First-principles data

Calculations on Pt$_2$ScCa (Amm2) with r2SCAN+SOC yield a calculated bandgap energy of 0.0 eV.
Calculations on Al$_4$In$_2$N$_3$P$_3$ (Cm) with r²SCAN yield a mean atomic volume of 17 Å³ per atom.
Calculations on cinnabar (mercury sulfide) with TM (remark: doubtful: it includes the strain energy of another functional's geometry) yield a formation energy from the elements of -0.2 eV/atom. As measured, HgS (P3221) has a formation enthalpy of -13.9 kcal/mol (red, 298 K).
With evGW0@r2SCAN, we obtain for SrCaAl2Si2O8F2 (C2) a calculated minimum direct band gap of 8.389 eV.
With PET-MAD-S 1.6+D3(BJ) (machine-learned potential), we obtain for half-Heusler SnRhTa a mean atomic volume of 19 Å³ per atom.
Calculations on RaSe$_2$ (C2/c) with r²SCAN yield an average first-shell bond length around the Se site of 2.415 angstrom.
With GGA-PBEsol, we obtain for A-lanthanum oxide (under +1.2% shear between [0001] and [11$\bar{2}$0]) a strain-induced change in total energy of 0.461 meV atom⁻¹ and a shear stress component of 0.783 GPa.
Calculations on CuSiAsSe (R3m) (at the lattice parameters of CuSiAsS) with r²SCAN yield a lowest zone-center optical phonon frequency (negative if imaginary) of 53.80 cm^-1.
With PET-OMat-S (machine-learned potential), we obtain for VBa$_2$O$_4$ (I4/mmm) a mean atomic volume of 16 Å³ per atom.
Calculations on BiCu$_2$LiS$_4$ (I$\bar{4}$2m) ((001)-plane biaxial strain: -1.5%) with PET-MAD-S 1.6 (machine-learned potential) yield a mean atomic volume of 21 Å³ per atom.
With HSEsol, we obtain for Au$_6$VTa (Cmmm) a density of electronic states g(E) within roughly 0.2 eV on either side of the Fermi level of 0.285 states/eV per atom, an electron spin polarization in an energy window around E$_F$ of 29.57 % and a max. atomic spin moment m$_s$ of 2.584 μB.
With r²SCAN, we obtain for Zr6PtSb2 (P-62m) (+2.4% biaxial strain in the (11-20) plane) a unit-cell parameter a of 7.953 angstrom, a length of lattice vector c of 3.804 angstrom, a calculated density of 8.034 g/cm^3, an average nearest-neighbor distance of 2.886 angstrom, a smallest first-neighbour distance of antimony of 2.978 angstrom and a longest Sb bond length in the first coordination shell of 3.091 angstrom.